interstitial H in amorphous In-Ga-Zn-O with an In:Ga:Zn atomic ratio of 1:1:4, simulation cell of 156 atoms, sample ID 4, Fermi level at the conduction band bottom, energies vs. ½H₂ | HISS (remark: a learned potential made the glass; the activation energy is too high, to judge by measurements) | formation energy of the most stable site plus percolation barrier for migration, charge +1 0.73 eV